Simulation summary

Crystal; Space group; System; Functional; Result
Al4Sb3As; R-3m, #166; -; DFT (LDA); average DOS within approximately ±0.2 eV of the Fermi level 0.408 states/eV per atom
AlB2-type TiB2; P6/mmm; -2.25% uniaxial strain along [11-20], other dimensions held; DFT-r2SCAN; "average DOS within approximately ±0.2 eV of the Fermi level 0.128 states/eV per atom; strain energy per atom 9.547 meV per atom; uniaxial normal stress (compression negative) -16.31 GPa"
Ta2W3IrAl2; P4mm, #99; -; HISS; average DOS within approximately ±0.2 eV of the Fermi level 0.412 states/eV per atom
CrMo3Ru2; R-3m; -2.4% biaxial strain in the (11-20) plane; vdW-DF2; "average DOS within approximately ±0.2 eV of the Fermi level 0.800 states/eV per atom; strain energy per atom 20.81 meV per atom; mean biaxial stress (tension positive) -8.889 GPa"
WPd2Ag; P4/mmm; +0.75% biaxial strain in the (001) plane; DFT-HSE06; "average DOS within approximately ±0.2 eV of the Fermi level 0.348 states/eV per atom; average band velocity magnitude at EF 7.091 10⁵ m/s; strain energy per atom 1.723 meV per atom; mean biaxial stress (tension positive) 2.444 GPa"
Nb2Pt; I4/mcm, #140; P = 3 GPa; WC; average DOS within approximately ±0.2 eV of the Fermi level 0.959 states/eV per atom
Sn2ZrS3Te3; P3m1, #156; -; v2-sregTM; average DOS within approximately ±0.2 eV of the Fermi level 0.295 states/eV per atom
TiAl3-type TaPd3; -; +3.6% uniaxial strain parallel to [100]; DFT (LDA); "average DOS within approximately ±0.2 eV of the Fermi level 0.369 states/eV per atom; average band velocity magnitude at EF 5.280 10⁵ m/s; strain energy per atom 10.77 meV per atom; uniaxial normal stress (compression negative) 6.626 GPa"